Vac_Pd[0] in tetragonal PdAu2In (P4/mmm) (supercell size: 32 atoms, reference: pure elements) was studied in DFT-r2SCAN, where its E_f equals 0.82 eV.
Within DFT-HSE06, a neutral Cd interstitial in Cd2HgTe3 (C2) (24-atom cell, from the pure elements) (remark: doubtful: it includes the strain energy of another functional's geometry) is found to have an E_f of 1.04 eV.
Vac_Cu[0] (next to 1 Au, 1 Cu and 6 Sn) in trigonal CoAu2Cu3Sn6 (P3m1) (supercell size: 36 atoms, reference: pure elements) was studied in DFT (LDA) (remark: doubtful: it includes the strain energy of another functional's geometry), where its E_f equals 0.51 eV.
Within DFT-r2SCAN, Vac_Ge[0] (site 1 of 2) in tetragonal ScGe2TaO8 (I-4m2) (supercell size: 24 atoms, reference: pure elements) is found to have an E_f of 11.23 eV.
Within DFT-HSE06, Vac_Os[0] in orthorhombic OsGa2 (Fddd) (36-site supercell, μ_Ga at the Ga-rich limit) (remark: doubtful: it includes the strain energy of another functional's geometry) is found to have an E_f of 1.50 eV.
Within PET-OMat-S (machine-learned potential), Sn_Pd[0] in hexagonal Sc3Pd2NiSn3 (P-62m) (supercell size: 27 atoms, reference: pure elements) is found to have an E_f of 2.05 eV.
A neutral N vacancy (next to 1 Cr, 1 Ti and 4 Zr) in Zr2Ti2CrN5 (I4/mmm) (50-atom cell, from the pure elements) was studied in r²SCAN+rVV10, where its E_f equals 3.31 eV.
H_i[0] in hexagonal Y2Fe3Al (P63/mmc) (supercell size: 36 atoms, reference: pure elements) was studied in DFT-r2SCAN (remark: doubtful), where its E_f equals -0.62 eV.
Within DFT (LDA), Vac_Ca[0] in tetragonal Rb2SrCaAs2 (P-4m2) (supercell size: 24 atoms, reference: pure elements) (remark: doubtful: it includes the strain energy of another functional's geometry) is found to have an E_f of 3.94 eV.
Within MACE-MPA-0 (machine-learned potential), a neutral Pt-on-Pd antisite (next to 2 Mg, 8 Pd and 2 Pt) in Mg2Pt3Pd8 (P-1) (26-atom cell, from the pure elements) is found to have an E_f of -0.03 eV.
Vac_In[0] (site 1 of 5) in monoclinic In5Al2P4Sb3 (Cm) (supercell size: 42 atoms, reference: pure elements) was studied in PET-MAD-S 1.6 (machine-learned potential), where its E_f equals 1.95 eV.
A neutral Zn vacancy (site 1 of 5) in CdZn5S5Se (Cm) (36-atom cell, from the pure elements) was studied in DFT-r2SCAN, where its E_f equals 4.18 eV.